Crystal & Symmetry & Case & Functional & Remark & Result \\
\hline
wurtzite magnesium oxide & P6$_3$mc & external pressure of 1.5 GPa & DFT-PBEsol & - & m$_h$* (harmonic average over directions) 0.842 m0 \\
orthorhombic BaGeZr$_2$O$_6$ & Pmm2 & - & DFT-PBEsol & doubtful & m$_h$* (harmonic average over directions) 3.009 m0 \\
monoclinic AlGa$_2$SbAs$_2$ & Cm & +2% biaxial strain in (001), no Poisson relaxation & DFT-PBEsol & - & m$_h$* (harmonic average over directions) 0.066 m0; elastic strain energy 8.789 meV atom⁻¹; average in-plane stress (σ$_{xx}$ + σ$_{yy}$)/2 (tensile > 0) 2.788 GPa \\
cubic ordered SrHf$_{0.5}$Ti$_{0.5}$O$_3$ & Fm$\bar{3}$m & - & DFT-PBE & doubtful & m$_h$* (harmonic average over directions) 1.216 m0 \\
tetragonal SnHfMg$_2$O$_6$ & P4/mmm & - & DFT-PBE & - & m$_h$* (harmonic average over directions) 1.636 m0 \\
orthorhombic SbTaO$_4$ & Pmn2$_1$ & - & rSCAN & doubtful & m$_h$* (harmonic average over directions) 2.124 m0 \\
orthorhombic ordered W$_{0.25}$Mo$_{0.75}$Se$_2$ & Pmm2 & -1.5% (010) biaxial strain & r²SCAN+rVV10 & - & m$_h$* (harmonic average over directions) 1.009 m0 \\
monoclinic Nb$_4$Ta$_2$O$_{15}$ & Cm & - & DFT (r2SCAN) & - & m$_h$* (harmonic average over directions) 2.004 m0 \\